| formula | system | functional | remark | result |
|---|---|---|---|---|
| SiH4_ads + I_ads → SiH3_ads + HI_ads on mixed Mo/Si-terminated tetragonal MoSi2(110) | - | rev-vdW-DF2 | - | r(Si···H) of the scissile bond in the transition structure 2.85 Å; r(H···I) of the newly forming bond in the transition structure 1.76 Å; TS imaginary mode frequency with a frozen slab (absolute value) 38 cm⁻¹; Bader charge on the adsorbate in the transition state (net) -0.53 e; ZPE difference between transition state and initial state -0.03 eV |
| the reaction SiH2I2* → SiHI2* + H* on Ni/Si-terminated NiSi(111) precovered with 1.9 (EtCp) per nm² | 1.54 nm² cell | rev-vdW-DF2 | the saddle has no imaginary mode on a rigid slab | r(Si···H) of the scissile bond in the transition structure 1.63 Å; Bader charge on the adsorbate in the transition state (net) -0.41 e; ZPE difference between transition state and initial state -0.04 eV |
| the reaction cyclo[C(CF3)CHC(CF3)OSiHO]* → cyclo[C(CF3)CHC(CF3)OSiO]* + H* on Ir(111) | - | rev-vdW-DF2 | the saddle is mainly another motion than the bond's breaking | r(Si···H) of the scissile bond in the transition structure 1.53 Å; TS imaginary mode frequency with a frozen slab (absolute value) 94 cm⁻¹; Bader charge on the adsorbate in the transition state (net) 0.24 e; ZPE difference between transition state and initial state -0.05 eV |
| Si2H6* → SiH3SiH2* + H* step on CsCl-type RuSi(110) with Ru/Si termination and a PF3 precoverage of 3.1 nm⁻² | 0.97 nm² of surface per periodic cell | rev-vdW-DF2 | - | r(Si···H) of the scissile bond in the transition structure 3.59 Å; TS imaginary mode frequency with a frozen slab (absolute value) 227 cm⁻¹; Bader charge on the adsorbate in the transition state (net) 0.16 e; ZPE difference between transition state and initial state -0.05 eV |
| SiH3CH3(ads) → SiH2CH3(ads) + H(ads) on Si-terminated Mo3Si(110), N(CH3)2-precovered at 3.7 nm⁻² | 1.35 nm² of surface per periodic cell | rev-vdW-DF2 | the layer rearranges into a higher form than its reference, and a lower one may exist; the search may have missed a lower arrangement of the layer | r(Si···H) of the scissile bond in the transition structure 2.44 Å; TS imaginary mode frequency with a frozen slab (absolute value) 232 cm⁻¹; Bader charge on the adsorbate in the transition state (net) -0.56 e; ZPE difference between transition state and initial state -0.08 eV |
| SiH2I2* → SiHI2* + H* on Si-terminated C54-TiSi2(111) with preadsorbed C6H6 at 1.7 nm⁻² | 1.82 nm² of surface per periodic cell | rev-vdW-DF2 | an earlier saddle may be higher | r(Si···H) of the scissile bond in the transition structure 2.46 Å; TS imaginary mode frequency with a frozen slab (absolute value) 198 cm⁻¹; Bader charge on the adsorbate in the transition state (net) -1.05 e; ZPE difference between transition state and initial state -0.04 eV |
| reaction Si3H8* → SiH3SiH2SiH2* + H* on Si-terminated MnP-type RhSi(011) (axes b < a < c) precovered with 4.4 PF3 per nm² | 1.58 nm² of surface per periodic cell | rev-vdW-DF2 | the saddle has no imaginary mode on a rigid slab | r(Si···H) of the scissile bond in the transition structure 1.65 Å; Bader charge on the adsorbate in the transition state (net) 0.17 e; ZPE difference between transition state and initial state -0.01 eV |
| decomposition of Si3H8* to SiH3SiHSiH3* + H* over Co/Si-terminated CoSi(100) in the presence of coadsorbed CO (3.4 nm⁻²) | 1.17 nm² of surface per periodic cell | rev-vdW-DF2 | the barrier may be too low, as DFT didn't follow the whole path | r(Si···H) of the scissile bond in the transition structure 2.41 Å; TS imaginary mode frequency with a frozen slab (absolute value) 409 cm⁻¹; Bader charge on the adsorbate in the transition state (net) 0.04 e; ZPE difference between transition state and initial state -0.04 eV |